First-principles data

Calculations on N interface diffusion at the Ir(111) ∥ α-Al2O3(0001) CSL interface (Al-terminated) (3:1 surface unit cells, twist angle 30°, in-plane strain in Al2O3 of -1.1% and -1.1%) with RPBE (remark: the same calculation in r2SCAN missed its lab check; an idealized interface; the cell's two interfaces act on each other across the thin layer) yield an energy barrier for interstitial nitrogen migration parallel to [-101] of 1.30 eV and an energy barrier for interstitial nitrogen migration parallel to [1-21] of 1.30 eV.

With PBEsol, we obtain for in-plane diffusion of N in the Σ3 (111)/[1-10] symmetric tilt GB of BCC Mo (remark: the same calculation in r2SCAN missed its lab check) an energy barrier for interstitial nitrogen migration parallel to [1-10] of 1.99 eV and an energy barrier for interstitial nitrogen migration parallel to [11-2] of 2.03 eV.

Calculations on N transport along the coincidence interface of Ir(111) with SiO2(0001) (α-quartz, O-terminated) (13:4 surface unit cells, twist angle 13.9°, in-plane strain in SiO2 of -0.4% and -0.4%) with RPBE (remark: the same calculation in r2SCAN missed its lab check; an idealized interface; some host atoms leave their sites in the lowest form) yield an energy barrier for interstitial nitrogen migration parallel to [-101] of 1.66 eV and an energy barrier for interstitial nitrogen migration parallel to [1-21] of 1.66 eV.